Simulation summary

DFT-r2SCAN gives N at the [001] Σ13 (510) symmetric tilt grain boundary in fcc Cu (1 solute atom per 0.98 nm²) (remark: not checked against measurements) an interstitial free-surface segregation energy relative to bulk Cu, solute left where the cleavage places it (negative when bound) of -1.54 eV.